DFT results

* Sn-doped t-Hf0.5Zr0.5O2 (P42/nmc, 6.25% Sn on cation sites), coherent with the (001) plane of the polar phase at 0% biaxial strain, in its own most stable orientation, one SQS supercell (Hf15Zr15Sn2O64): r²SCAN (remark: the same calculation in r2SCAN+rVV10 missed its lab check) energy above the polar Pca2_1 film 52.2 meV per formula unit
* Pbcn-phase Hf0.5Zr0.5O2 with Zn and W substituting 6.25% and 6.25% of the cations, respectively, unstressed, disorder represented by a single Hf14Zr14Zn2W2O64 quasirandom cell: GGA-PBEsol (remark: not checked against measurements) energy difference from the polar Pca2_1 phase, E − E(Pca2_1) 56.5 meV per formula unit
* alpha-cristobalite SiO2 (101) surface carrying 4.9 × 10¹⁴ single silanols/cm², band of the C-H stretch of CH bonded to two C and Mg (5 modes per cell) at the reacting site after the step O-SiMe3* + MgCp2 → O-Mg(C5H5)* + Si(C5H5)Me3 (earlier: SiMe3(NMe2) binds at O-H and loses NMe2 as HNMe2), simulation cell of 1.6 nm²: r2SCAN+rVV10 (remark: such values missed their lab check in r2SCAN+rVV10; the product may have lower forms) minimum harmonic wavenumber among the band's modes 3180 cm⁻¹, max. harmonic freq. in the band 3223 cm⁻¹
* GaF3(01-12) surface at a six-coordinate site, reaction Ga* + 3 F* + 2 Hacac(g) → Ga vacancy + GaF(acac)2(g) + 2 HF(g) at a top Ga atom (originally bonded to 6 F), cell area 2.01 nm²: RPBE//r2SCAN+rVV10 (remark: r2SCAN+rVV10 missed its lab check on which materials etch) overall reaction energy per removed atom 1.61 eV
* aluminium nitride, Au replacing Al, charge +1, spin 3/2, about C3v symmetry, nucleus: N with 4 Al at 1.89 to 1.93 Å, 3.07 Å from the atom with the most spin: HSE06 nitrogen-14 hyperfine interaction tensor eigenvalue closest to zero 0.79 MHz, nitrogen-14 hyperfine interaction tensor eigenvalue with the middle absolute value 0.79 MHz, largest-magnitude principal value of the ¹⁴N hyperfine tensor 2.18 MHz, core-polarization contribution to the ¹⁴N isotropic hyperfine coupling constant -0.57 MHz
* iridium monosilicide (No. 62), Na dissolved, element-rich limits at μi = μi(pure element) or where a vacancy formation energy reaches zero, other compounds neglected: RPBE on r2SCAN geometries (remark: the same calculation in r2SCAN missed its lab check; may not be converged with the cell's size; this route is in doubt) activation energy for Si-vacancy-mediated diffusion at equilibrium under Ir-rich conditions, referenced to the most stable site 2.63 eV, equilibrium Ea for Si-vacancy-assisted diffusion from the ground-state site, Si-rich 6.52 eV
* ordered Ga0.875Al0.125As (No. 216), C interstitial defect, ordered alloy: DD-RSH-CAM (remark: a lower state may be missing; spin-orbit coupling matters here, and is left out; a charge may not be stable; this method missed its lab check) (-1/-2) double acceptor level above the valence band 1.61 eV, (-1/-2) double acceptor level below the conduction band 0.10 eV
* GaN (10-10) face with all top gallium sites singly occupied by NH2 and all top nitrogen sites singly occupied by hydrogen, O atom (bonded to N of the surface) of reacted O3 (split into H2NO (with NH2 from the slab, with no bond to the surface) and O2 (on Ga)), surface concentration Γ = 1.01 nm⁻²: PBEsol ΔSCF on r2SCAN+rVV10 geometries (remark: not checked against measurements; other products may be lower; less sure, as electrons probably drifted into a level that the hole pulls down) ΔBE(O 1s) vs. O bonded to O in O3(g) -4.99 eV
* SiO2 with an underlying Si3N4 layer, O atom (bonded to 2 Si at 1.60 to 1.61 Å with an angle of 130°; 5.0 Å from the defect's centre; 1.5 Å into the amorphous SiO2 from the interface) at an O vacancy (charge 0; 5.1 Å into the amorphous SiO2 from the interface) in a stack: HSE06 ΔSCF (remark: atoms' shifts narrowly missed their lab check; one small model of the interface) O 1s CLS vs. mean BE inside defect-free a-SiO2 -0.15 eV
* beta-gallium sesquioxide (No. 12), vanadium replacing Ga, charge 0, spin 1, on the Ga site with 6 O at a mean 2.00 Å, about Cs symmetry, nucleus: O with 2 Ga at 1.83 to 1.94 Å and 1 V at 1.98 Å, 1.98 Å from the atom with the most spin, mean of 2 alike: r2SCAN on HSE06 geometries quadrupolar coupling constant χ of oxygen-17 4.01 MHz, Voronoi atomic spin population ρ 0.026 electrons
* Si(110) with a monolayer of H (one on each outermost Si atom), etch step (*Si)(*SiH)2SiI + HI(g) → (*Si)(*SiH)SiI2 + *SiH2 (HI breaking the Si-Si chain bond), in-plane cell area of 1.25 nm²: HSE06-D3(BJ)//r2SCAN+rVV10 (remark: not checked against measurements) E_ads = E(surface + reactant) − E(surface) − E(reactant) -0.31 eV, ΔE (separated reactants → product) 1.62 eV, E(product) − E(separated reactants) at the best site found 1.35 eV
* Ga-Zn-O in the amorphous phase (Ga:Zn at. ratio 5:1), O atom (bonded to 2 Ga and 1 Zn; 2.91 Å from the defect) at an O vacancy (charge 0; the missing O was bonded to 2 Ga and 1 Zn; nearest metals Ga at 1.6 Å, Ga at 1.7 Å, Zn at 2.6 Å, Ga at 3.0 Å and Ga at 3.3 Å): r²SCAN (remark: such values missed their lab check; a learned potential made the glass) oxygen-17 quadrupolar coupling C_Q 5.99 MHz, asymmetry parameter of the nuclear quadrupole interaction 0.22
* hexagonal La2O3 (P-3m1), C on La's site, net spin 1 μB at charge -2 and 2 μB at charge -3, in a metastable form at charge -2: r²SCAN (remark: one charge is never the lowest (negative U); the same atoms are lower as another defect; the carrier changes its orbital on the way; the host also self-traps holes; such barriers missed their lab check, and real ones can be far lower) non-radiative hole-capture barrier by Marcus theory, starting from charge state -3 0.58 eV
* CHOH on Rh(211) in the presence of preadsorbed Cp (1.7 × 10¹⁴ cm⁻²), A = 1.78 nm²: rev-vdW-DF2 (remark: the search may have missed a lower arrangement of the layer) shortest adsorbate-to-substrate C–Rh bond distance 2.04 Å, d_C–H of the adsorbed species 1.11 Å, d_C–O of the adsorbed species 1.36 Å, d_O–H of the adsorbed species 1.00 Å
* MFM capacitor at V = 0 (film: Pca21 Hf0.5Zr0.5O2 (001), both electrodes: Mo (110)), 8 cation planes thick, ordered alloy, bcc Mo strained to fit the film, abrupt single-domain model, polarization counted from cubic fluorite, with Mo in place of all the outermost cations and 1 O added for each outermost cation at its top interface, polarized toward the top interface: TASK on r2SCAN+rVV10 geometries (remark: not checked against measurements) through-thickness electric field in the film (positive along P, negative against it) 4.7 MV/cm
* rutile germanium(IV) oxide (No. 136), vanadium replacing Ge, -1 charge state, total spin 1, close to D2h: PBEsol on HSE06 geometries total germanium spin population 0.08 electrons, total oxygen spin population 0.20 electrons, total vanadium spin population 1.72 electrons
* diamond (carbon), complex formed by a substitutional Sn dopant and a H interstitial defect, lowest-energy configuration for each charge state: HSE06 lowest eigenvalue of the elastic dipole tensor in charge state +1, with the Fermi level at the VBM (positive for lattice expansion) 43.3 eV, middle principal elastic dipole moment at charge +1, Fermi level at VBM (sign convention: positive expands the crystal) 60.4 eV, largest principal value of the elastic dipole tensor in charge state +1 with the Fermi level at the VBM (positive for lattice expansion) 60.4 eV
* gas-phase ion-pair formation e⁻ + VO(OEt)3 → V(OEt)3⁺ + O⁻ + e⁻: ωB97M-V//ωB97X-D3(BJ) (remark: not checked against measurements) thermodynamic threshold energy at 0 K 10.92 eV
* zinc monoxide, S replacing O, charge +1, spin 1/2, about C1 symmetry, nucleus: Zn with 3 O at 1.93 to 1.94 Å and 1 S at 2.28 Å, 2.28 Å from the atom with the most spin, the higher in isotropic coupling's size of 2 such: DD-PBE0 on HSE06 geometries (remark: this charge is never the stable one; not fully relaxed; probably depends on the cell's size; sensitive to the k-mesh) CQ(⁶⁷Zn) 26.5 MHz, Voronoi atomic spin population ρ 0.032 electrons
* Ce-doped α-Ga2O3 (R-3c) with 6.25% of the Ga sites substituted (2.6×10²¹ cm⁻³), neutral dopants on a regular lattice, r2SCAN cell of the dopant-free crystal, SOC off: LAK on r2SCAN geometries (remark: the same calculation in HSE06 missed its lab check; the band is ill-defined, so it's taken as rigid; dopant states pin the Fermi level, so the carrier count is an estimate) Fermi level relative to the valence band maximum 4.339 eV
* In-Zn-O in the amorphous phase (In:Zn at. ratio 1:1), O atom (bonded to 4 In; to 3 In without the defect; 3.20 Å from the defect) at an O vacancy (charge +2; the missing O was bonded to 3 In and 1 Zn; nearest metals Zn at 1.8 Å, In at 2.5 Å, In at 2.7 Å, In at 2.7 Å and Zn at 3.0 Å): r²SCAN (remark: not checked against measurements; a learned potential made the glass; includes a lasting rearrangement of the glass; without the cell's charged background, about 0.2 eV higher per unit of positive charge; with the core hole its sign may differ) O 1s XPS binding energy shift (initial-state approximation) referenced to the mean of all O sites in the defect-free film 0.24 eV, initial-state O 1s core-level shift (CLS) from the same atom's binding energy in the pristine structure 0.48 eV
* Si at an Ti site in a-Ti35Al15N50, averaged over sites: RPBE on r2SCAN geometries (remark: not checked against measurements; a learned potential made the glass; some hops don't start from their lowest state; only 2 sites gave a value; sites were chosen for an easy hop of the host's atom) binding energy to a neighboring Ti vacancy (positive = attractive) 0.11 eV, activation energy offset from titanium self-diffusion by vacancy hopping (migration energy difference minus vacancy binding energy) 0.09 eV
* bixbyite diindium trioxide (No. 206), Se replacing O, 1E20 defects/cm3 of charge +4, Se shifted off its lattice site (interstitial-like, adjacent vacancy), no phonon scattering by carriers, single-mode RTA, 300 K: PBEsol (partly with r2SCAN force constants) + T-matrix and Boltzmann transport (remark: the same calculation in r2SCAN missed its lab check on dopants that give free carriers; the defect's scattering is probably a little low) 50% accumulation frequency of the lattice thermal conductivity 1.1 THz, phonon mean-free-path threshold below which 50% of heat conduction occurs 130 nm
* amorphous Ga-Zn oxide (Ga:Zn = 1:5), Zn atom (neighbours O at 1.93, 1.94 and 1.95 Å; H at 1.68 Å; nearest metal Ga at 2.82 Å; 1.68 Å from the defect) at an O vacancy with one H 2.1 Å away (charge -1; as H on metal; the missing O was bonded to 1 Ga and 2 Zn; the metals nearest to the vacant site are Ga at 1.4 Å, Zn at 1.7 Å, Zn at 1.7 Å, Zn at 2.9 Å and Ga at 3.2 Å): r²SCAN (remark: not checked against measurements; a learned potential made the glass; metals trap two of the electrons, and in HSE06 such forms are almost never as stable as charge +1; without the cell's charged background, about 0.2 eV higher per unit of positive charge; with the core hole its sign may differ) Zn 1s XPS binding energy shift (initial-state approximation) referenced to the mean of all Zn sites in the defect-free film 0.06 eV, initial-state Zn 1s core-level shift (CLS) from the same atom's binding energy in the pristine structure -0.23 eV
* nickel disilicide, non-close-packed step running along [11-2] on the (111) surface, C1 (fluorite) structure, non-reconstructed stepped (597) surface, whole Si-Ni-Si sandwich outermost, one-layer steps between 13.3 Å terraces, energetically second most favourable edge in PBEsol halfway between the chemical potential limits, edge coordination down to 5 at Si, surplus of 1 Si per step period over crystal and terraces: RPBE on rescaled PBEsol geometries (remark: the same calculation in r2SCAN+rVV10 missed its lab check) formation energy per step period at the center of the chemical potential range bounded by the pure elements 1033 meV, step energy per unit length at chemical potentials midway between the pure-element limits 154.1 meV/Å, formation energy per step period at the chemical potential of elemental nickel 1267 meV, formation energy per step period at the chemical potential of elemental silicon 799 meV
* reaction TaH2(NH3)Cp2* → TaH2Cp2* + NH3* on N-terminated ε-TaN(10-11): r2SCAN+rVV10//rev-vdW-DF2 (remark: the same calculation in rev-vdW-DF2 missed its lab check; an adsorbate's ring lies on the surface, and has nearly left its metal) activation barrier relative to the adsorbed reactant 0.76 eV
* amorphous Ga-Zn oxide (Ga:Zn = 1:2), Zn atom (bonded to 4 O; 2.10 Å from the defect) at an O vacancy with one H 3.9 Å away (charge -1; as H on metal; the missing O was bonded to 4 Zn; the metals nearest to the vacant site are Zn at 1.6 Å, Zn at 1.8 Å, Zn at 1.9 Å, Zn at 2.1 Å and Zn at 2.9 Å): LAK on r2SCAN geometries (remark: such values missed their lab check; a learned potential made the glass; it may ionize in a larger cell; metals trap two of the electrons, and in HSE06 such forms are almost never as stable as charge +1) ⁶⁷Zn NMR quadrupolar coupling parameter C_Q -19.9 MHz
* anatase titanium(IV) oxide (No. 141), Y replacing Ti, net spin moment: 2 μB for charge +1, 1 μB for charge 0: HSE06 (remark: the same atoms are lower as another defect) mass-weighted atomic displacement between the relaxed +1 and 0 charge states 2.96 amu^½ Å, maximum ionic displacement between the +1 and 0 charge states 0.24 Å
* solid Cr(C10H9)2 (C10H9 has SMILES Cc1cc2cccc[c-]2c1), P21/c phase, molecular solid, 2 formula units in each primitive cell: PBE0-D4//rev-vdW-DF2 (remark: the same calculation in rev-vdW-DF2 missed its lab check on differences between like compounds) energy of sublimation in the static-lattice approximation 114.5 kJ mol⁻¹, subl. enthalpy (298 K) 109.6 kJ mol⁻¹, D4 dispersion correction to the static sublimation energy 120.1 kJ mol⁻¹
* (111) face of bare palladium, ordered monolayer of the amine C10H6F17N (R-NH2 → RNH2*, R = 1H,1H,2H,2H-perfluorodecyl), molecular coverage 2.54 nm⁻², 1 per periodic cell: r2SCAN+rVV10 on rev-vdW-DF2 geometries (remark: this kind of calculation missed its lab check; r2SCAN+rVV10's magnetism here may be an artefact; such changes were mostly too negative) change in work function after coating (Δφ) -1.30 eV
* Ge(110) with a monolayer of H (one on each outermost Ge atom), etch step (*Ge)(*GeH)2GeH + H(g) → Ge-H-Ge, with the radical bridging the two atoms whose bond has parted (H• breaking the Ge-Ge chain bond), in-plane cell area of 1.36 nm²: r2SCAN+rVV10 ZPE correction to the reaction energy (separated reactants → product) 0.09 eV
* BiSbTe3 (No. 10), vanadium replacing Bi, atomically ordered alloy, each species in equilibrium with its pure elemental phase: rev-vdW-DF2 with HSE06 band edges (remark: an unsure finite-size correction; not checked against measurements) energy of defect formation with the Fermi level at the gap centre 0.30 eV, defect charge state q (EF at midgap) -1 e